Compound & Space group & Method & E$_{form}$ [eV/atom] \\
\hline
orthorhombic Y$_2$Si$_3$ & Imm2 & DFT-PBEsol & -0.70 \\
triclinic Zr$_2$Ta$_5$NbO$_{12}$ & P1 & DFT-PBEsol & -2.70 \\